Calculated properties

DFT-PBEsol run on Ga3AlPt4Ge4 [P-43m], uniaxial strain ∥ [001]: +2%, transverse dimensions constant finished: theoretical bandgap energy = 0.00 eV
BLYP run on PbLaSbO6 [P312], at a pressure of 5 GPa finished: V/N = 15.2 Å³ per atom
DFT-PBEsol run on 4H-SiC, (10-10) biaxial strain, ε_∥ = +3%, ε_⊥ = 0 finished: E_strain = 31.04 meV per atom, average of the two in-plane principal stresses (tension taken as positive) = 15.37 GPa
DFT-HSE06 run on Zn4Hg3Se7 [R3] finished: lattice constant a = 11.03 angstrom, unit-cell parameter c = 10.22 angstrom, mass per unit volume = 6.550 g cm⁻³, ⟨d_NN⟩ = 2.511 angstrom, average distance from Zn to its 4 nearest neighbors = 2.481 angstrom